At the r2SCAN level, the (100) surface plane of ZrNi5B2 in Immm (8.4 Å film) shows a work function φ of 4.43 eV.